DFT results

crystal, symmetry, system, method, remark, result
Co4PtNi3, R3m, "(11-20) surface, 6.3 Å film", EAM (force field), -, E_surf 2.26 J/m2
AuCuSn, P4/nmm, -, r2SCAN, -, a-axis lattice constant 4.103 Å; lattice constant c 6.477 Å; theoretical density 11.55 g/cm3; average distance from each atom to its closest neighbor 2.719 Å; mean Au–neighbor distance (9 nearest neighbors) 2.796 Å
La3NiSi3, Imm2, -, PBEsol, -, density of states N(E) averaged over approximately EF ± 0.2 eV 0.811 states/eV per atom
NaAg4Cl5, I4/mmm, "(100) surface, 5.8 Å film", HSE06, "doubtful: the cells may differ in a second way, such as a distortion that only some of them made, so their differences needn't come from the stated change", computed minimum direct energy gap 2.710 eV
Ni6PtGe4, P3m1, "Sb substituting for Ge (site 1 of 4), 1 in 12", r2SCAN+rVV10, -, density of states N(E) averaged over approximately EF ± 0.4 eV 0.460 states/eV per atom
AuCu3Sn2Bi2 (11-20), P3m1, film 4.3 angstroms in thickness, r2SCAN, -, average distance from each atom to its closest neighbor 2.575 Å; separation of the film's two opposite outermost atomic planes 2.618 Å; minimum distance between any two atoms 2.530 Å
YPd2Al, P63/mmc, "Ni_Al center, site fraction 1/8", SOGGA, doubtful, substitution energy 1.53 eV
fergusonite lanthanum niobate, C2/c, "K_La center, site fraction 1/4", r2SCAN, -, a-axis lattice constant 7.332 Å; b 11.59 Å; lattice constant c 5.172 Å; average bond length at the dopant site (8 nearest neighbors) 2.692 Å; atomic volume change ΔΩ/Ω0 1.519 %
RbNaTlBi, -, "(11-20) film, about 11 Å thick (on the ordered crystal's own axes), with Li for the outermost Na", r2SCAN, -, EA 2.23 eV
Mg2VO4, Fd-3m, "Pt_V center, site fraction 1/4", GAM, -, density of states N(E) averaged over approximately EF ± 0.4 eV 0.451 states/eV per atom; spin polarisation of the electronic states near the Fermi level 42.32 %; total magnetization of the cell 1.661 μ_B; largest on-site spin moment 0.759 μ_B
Hf2CuSi4, Cmcm, "(001) surface, 3.6 Å film", r2SCAN, -, work function φ 4.50 eV
MnAl5, P6322, -, r2SCAN, -, density of states N(E) averaged over approximately EF ± 0.4 eV 0.387 states/eV per atom